Computed values

[SCAN] half-Heusler TiCoSb (F-43m), +1.2% biaxial strain in the (111) plane: calculated VBM–CBM gap = 1.1 eV